First-principles data

At the PBEsol level, NaBaPbReO₆ [No. 216] (remark: doubtful: the cell and its end members may not have kept one structure) shows a formation energy referenced to the Fm3̄m phases of NaBa₂ReO₆ and NaPb₂ReO₆ of -1.514 meV/atom.